r2SCAN+rVV10 gives orthorhombic indium sulphide (No. 44) an energy spacing of the two uppermost valence bands of 0.70 eV.
r2SCAN meta-GGA predicts that Cd2SnGeP4 (I-4) has an energy spacing of the two uppermost valence bands of 0.06 eV.